At the r²SCAN+rVV10 level, Ba3MnUS6 in R-3c, rhombohedral (at 300 K) shows an a-axis κ_ph within one 100 nm crystallite of 1.2 W m-1 K-1, a phonon thermal conductivity in the b direction inside one 100 nm grain of 1.2 W m-1 K-1 and a c-axis lattice thermal conductivity of a single 100 nm grain of 1.7 W m-1 K-1.

At the DFT (r2SCAN) level, RbCo2Se3 in Cmcm, orthorhombic (at 300 K) (remark: metallic, and in good metals electrons carry most of the heat; the lattice part leaves out scattering by electrons, so may be too high) shows an a-axis κ_ph within one 100 nm crystallite of 0.33 W m-1 K-1, a phonon thermal conductivity in the b direction inside one 100 nm grain of 0.18 W m-1 K-1 and a c-axis lattice thermal conductivity of a single 100 nm grain of 1.2 W m-1 K-1.

According to DFT (r2SCAN), CsSmO2 in P6_3/mmc, hexagonal (at 600 K) has an a-axis κ_ph within one 100 nm crystallite of 2.9 W m-1 K-1, a phonon thermal conductivity in the b direction inside one 100 nm grain of 2.9 W m-1 K-1 and a c-axis lattice thermal conductivity of a single 100 nm grain of 1.6 W m-1 K-1.

According to r²SCAN+rVV10, Ba3Mg2Cu2Sb4 in P-3m1, trigonal (at 300 K) has an a-axis κ_ph within one 100 nm crystallite of 2.6 W m-1 K-1, a phonon thermal conductivity in the b direction inside one 100 nm grain of 2.6 W m-1 K-1 and a c-axis lattice thermal conductivity of a single 100 nm grain of 1.9 W m-1 K-1.